Calculated properties

* Ga₇InBa₂ (P-4m2), V_Ga× (site 4 of 5), 30-atom cell: WC electronic density of states near the Fermi level (within about 0.4 eV) 0.324 states/eV per atom
* AlNi₂P (P2₁/c): DFT-PBEsol electronic density of states near the Fermi level (within about 0.4 eV) 0.318 states/eV per atom
* MnMoVNb₅ (Amm2): DFT-r2SCAN electronic density of states near the Fermi level (within about 0.4 eV) 0.945 states/eV per atom, Nb₆MoMn–V₆MoMn mixing energy (Cmmm endmembers as reference) 18.54 meV/atom
* Al₆Co₂Rh₃Ru (P4/mmm): DFT-PBEsol electronic density of states near the Fermi level (within about 0.4 eV) 0.365 states/eV per atom, electron spin polarization in an energy window around EF 4.22 %, highest spin moment of any atom 0.199 μB
* MoAl4 (#8), aluminum-site bismuth (site 1 of 7), Bi doping level: 4.17%: DFT-PBEsol electronic density of states near the Fermi level (within about 0.4 eV) 0.222 states/eV per atom
* BiPd₆Mg₄Sb (C2/m): DFT-r2SCAN electronic density of states near the Fermi level (within about 0.4 eV) 0.326 states/eV per atom, Mg₂Pd₃Sb–Mg₂Pd₃Bi mixing energy (P-3m1 endmembers as reference) -0.634 meV/atom
* ZrY₂N₃ (I4/mmm): r2SCAN+SOC electronic density of states near the Fermi level (within about 0.4 eV) 0.185 states/eV per atom
* Ir₂Si (Pnma), Co_Si, 1 in 8: r2SCAN+rVV10 electronic density of states near the Fermi level (within about 0.4 eV) 0.516 states/eV per atom, electron spin polarization in an energy window around EF -5.07 %, total spin moment per cell 3.209 μB, highest spin moment of any atom 2.186 μB
* Ru4Rh5 (I4/mmm), neutral Rh vacancy (next to 6 Rh and 6 Ru), 27-atom cell: DFT-HSE06 electronic density of states near the Fermi level (within about 0.4 eV) 0.779 states/eV per atom
* Al₅Mo (R-3c), Cd_Mo, 1 in 8: DFT-PBEsol electronic density of states near the Fermi level (within about 0.4 eV) 0.333 states/eV per atom
* Pd₄LaCa₃ (P4/mmm), Ba_La, 1 in 4: r2SCAN+SOC (remark: doubtful) electronic density of states near the Fermi level (within about 0.4 eV) 0.327 states/eV per atom
* V4InAlC2 (P-6m2): TASK electronic density of states near the Fermi level (within about 0.4 eV) 0.591 states/eV per atom
* Ti₂MgO₄ (Fd-3m), Ni_Ti, 12.5% Ni: DFT-HSE06 electronic density of states near the Fermi level (within about 0.4 eV) 0.006 states/eV per atom, total spin moment per cell 4 μB, highest spin moment of any atom 1.731 μB
* Al₈Pt₂₃Sn (P4/mmm): DFT (LDA) electronic density of states near the Fermi level (within about 0.4 eV) 0.440 states/eV per atom
* Ru₂LaSrSi₂ (P4mm), V_Si× (site 2 of 2), 24-atom cell: r2SCAN+SOC electronic density of states near the Fermi level (within about 0.4 eV) 0.563 states/eV per atom
* Ga₉Cu₂Sc₃ (C2/m), Hf_Sc (next to 2 Cu and 10 Ga), 1 in 6: DFT-HSE06 electronic density of states near the Fermi level (within about 0.4 eV) 0.265 states/eV per atom
* Y8Si3Te3Se (R-3m): r2SCAN+D3(BJ) electronic density of states near the Fermi level (within about 0.4 eV) 0.354 states/eV per atom
* Ga₄Pt₄La₃ (C2/m), Zn_Pt (6-fold site), 1 in 12: r2SCAN+SOC electronic density of states near the Fermi level (within about 0.4 eV) 0.470 states/eV per atom
* AlB2 (P6/mmm), Si substituting for Al, 1 in 8: DFT-HSE06 electronic density of states near the Fermi level (within about 0.4 eV) 0.112 states/eV per atom
* W₂Nb₂Ge₃Si₅ (Pmm2), V_Nb× (next to 2 Ge and 8 Si), 24-atom cell: DFT-PBEsol electronic density of states near the Fermi level (within about 0.4 eV) 0.311 states/eV per atom
* Co₂B (I4/mcm), As_Co, 1 in 16: DFT-HSE06 electronic density of states near the Fermi level (within about 0.4 eV) 0.181 states/eV per atom, electron spin polarization in an energy window around EF 33.31 %, total spin moment per cell 22 μB, highest spin moment of any atom 1.942 μB
* AlInScY (F-43m): DFT-r2SCAN electronic density of states near the Fermi level (within about 0.4 eV) 0.514 states/eV per atom
* InRuZr₆Si (P-6): WC electronic density of states near the Fermi level (within about 0.4 eV) 1.089 states/eV per atom
* Pt₇Co₂ (Fmmm), Fe_Co, 1 in 6: DFT-r2SCAN electronic density of states near the Fermi level (within about 0.4 eV) 0.735 states/eV per atom, electron spin polarization in an energy window around EF -19.37 %, total spin moment per cell 20.3 μB, highest spin moment of any atom 3.518 μB
* Nb₃N (Pnma): N12 electronic density of states near the Fermi level (within about 0.4 eV) 0.552 states/eV per atom
* Sn₆CuAu₂Ni₃ (P-3m1), V_Au×, 36-atom cell: OFR2 electronic density of states near the Fermi level (within about 0.4 eV) 0.460 states/eV per atom
* Sn₄AgMg₅ (P4/mmm), Mg_Sn× (site 1 of 2), 40-atom cell: r2SCAN+SOC electronic density of states near the Fermi level (within about 0.4 eV) 0.382 states/eV per atom
* Ni₂ZnSe₄ (I4₁/amd), V_Zn×, 28-atom cell: DFT (LDA) electronic density of states near the Fermi level (within about 0.4 eV) 0.625 states/eV per atom
* Ta₂Ba₃NaO₉ (P-3m1), Na_Ba× (site 1 of 2), 30-atom cell: PBEsol+SOC electronic density of states near the Fermi level (within about 0.4 eV) 0.700 states/eV per atom
* AlZnPtRu (F-43m), V_Al×, 32-atom cell: DFT-HSE06 electronic density of states near the Fermi level (within about 0.4 eV) 0.311 states/eV per atom
* Co₂VSi₃ (R3m), Fe_Co (next to 5 Si and 3 V), 1 in 8: r2SCAN+rVV10 electronic density of states near the Fermi level (within about 0.4 eV) 0.535 states/eV per atom
* W3CrB4 (P1), Se substituting for B (site 4 of 4), 1 in 16: HSEsol+SOC electronic density of states near the Fermi level (within about 0.4 eV) 0.329 states/eV per atom